r²SCAN gives CuGaO2:Mg (N_Mg = 10^19.5 cm⁻³, T_growth = 800 °C, anion share = 0.5, Cu share = 1) a log₁₀(p/cm⁻³) of 19.37, an acceptor level measured from the valence-band edge of 0.452 eV, a decimal logarithm of the compensation charge density in cm⁻³ of 13.44 and a supersaturation of the dopant of -0.809 eV. HSE predicts that trigonal BaTa2O6 (P-31m, trigonal) has a computed Eg^dir of 6.13 eV. Experiment gives BaTa2O6 (tetragonal, P4/mbm) a band gap of 3.8 eV.